Task: estimate the result of a mean-field microkinetic model on optB88-vdW//rev-vdW-DF2 (worse than guessing on published processes) for three-step thermal ALD of NiSi on Ni,Si-terminated NiSi (010) (b < a < c) with Ni(CO)$_4$ first, Si$_2$Cl$_6$ second and H$_2$ third (doses: 10 Pa for 2 s then 100 Pa for 10 s then 100 Pa for 10 s, with 5 s purges) (remark: this model missed its lab check; growth from the precursor alone may be false; the model has no sink for the precursor's carbon, so any that stays limits growth; saturation is unsure, as dense layers rebuild the surface; unlimited, CVD-like growth from an endless supply of gas, off the film's composition, with solid C favoured).
Answer: net growth per cycle (GPC) of Ni at 200 °C 200 atoms/nm², net growth per cycle (GPC) of Si at 200 °C 0.00 atoms/nm², net growth per cycle (GPC) of Ni at 300 °C 2500 atoms/nm², net growth per cycle (GPC) of Si at 300 °C 0.013 atoms/nm², net growth per cycle (GPC) of Ni at 400 °C 20000 atoms/nm² and net growth per cycle (GPC) of Si at 400 °C 0.51 atoms/nm²

Q: What does a mean-field microkinetic model on RPBE//rev-vdW-DF2 (worse than guessing on published processes) give for thermally activated (plasma-free) ALD of NiAl on NiAl(110) exposing both Al and Ni, half-cycles in the order Ni(CO)$_4$, Al(CH$_3$)$_3$ (doses: 10 Pa for 2 s then 100 Pa for 10 s, with 5 s purges) (remark: this model missed its lab check; growth from the precursor alone may be false; the model has no sink for the precursor's carbon, so any that stays limits growth; saturation is unsure, as dense layers rebuild the surface; unlimited, CVD-like growth from an endless supply of gas, off the film's composition, with solid C favoured)?
A: The net growth per cycle (GPC) of Ni at 100 °C is 52 atoms/nm², the net growth per cycle (GPC) of Ni at 200 °C is 3200 atoms/nm², the net growth per cycle (GPC) of Al at 300 °C is 0.032 atoms/nm² and the net growth per cycle (GPC) of Ni at 300 °C is 5000 atoms/nm².

Task: estimate the result of a mean-field microkinetic model on optB88-vdW//rev-vdW-DF2 (worse than guessing on published processes) for thermal ALD of Ni on Ni(111) from Ni(dmap)2, then Al(CH3)3 (doses: 10 Pa for 2 s then 100 Pa for 10 s, with 5 s purges, dmap: 1-dimethylamino-2-propoxide) (remark: this model missed its lab check; the model has no sink for the precursor's carbon, so any that stays limits growth; unlimited, CVD-like growth from an endless supply of gas, off the film's composition, with solid C favoured; the co-reactant alone keeps depositing its own metal).
Answer: net growth per cycle (GPC) of Ni at 400 °C 0.61 atoms/nm²